{"compound": "tetragonal LaRuGeO", "space_group": "#129", "method": "r2SCAN+rVV10", "occupation n_4s per Ge atom": 1.4, "band center ε_4s − E_F of occupied Ge states [eV]": -8.81, "occupation n_4p per Ge atom": 2.7, "band center ε_4p − E_F of occupied Ge states [eV]": -2.90, "occupation n_2p per O atom": 4.7, "band center ε_2p − E_F of occupied O states [eV]": -3.86}